Simulation summary

Au$_{3}$Cu$_{2}$ (Immm), (001)-oriented surface, film 7.5 angstroms in thickness by r2SCAN -> work function 4.84 eV
ScNb$_{2}$B$_{6}$ (P6/mmm), (10$\bar{1}$0)-oriented surface, film 13.9 angstroms in thickness by PBEsol -> work function 4.92 eV
Nb$_{3}$WSe$_{8}$, 2D sheet by HSE12 -> work function 5.69 eV
Ba$_{2}$SrAu$_{6}$ (P6/mmm), (10$\bar{1}$0)-oriented surface, film 21.4 angstroms in thickness by r2SCAN -> work function 3.19 eV
Pt$_{2}$Pd$_{3}$Zn$_{2}$, slab model of the (100) surface, ~13 Å thick, indexed on the ordered crystal's axes, outermost Pd replaced by Cu by PBEsol -> work function 4.76 eV
WAlO$_{4}$ (Cmmm), (100)-oriented surface, film 12.7 angstroms in thickness by HSE06 (remark: doubtful: the k-mesh, or the interpolation on it, may be too coarse) -> work function 7.42 eV
AgSnBi (R$\bar{3}$m), (10$\bar{1}$1)-oriented surface, film 11.5 angstroms in thickness by SG4 -> work function 4.19 eV
B2 GdAl (Pm-3m), (110) surface, 5.1 Å film by PBEsol -> work function 3.05 eV
Sc$_{3}$Rh$_{2}$, slab model of the (0001) surface, thickness of about 11 Å, with substitution of the outermost Sc by Lu by r2SCAN -> work function 2.53 eV
Zr$_{2}$FeSi$_{2}$ (P4/mbm), (100)-oriented surface, film 6.1 angstroms in thickness by BEEF-vdW -> work function 3.86 eV
BaPtAuBiSb (P2$_{1}$/m), (010)-oriented surface, film 7.2 angstroms in thickness by r2SCAN+D3(BJ)+SOC -> work function 3.75 eV
Sr$_{2}$IrAuIn$_{4}$ (Amm2), (010)-oriented surface, film 11.2 angstroms in thickness by HISS -> work function 3.56 eV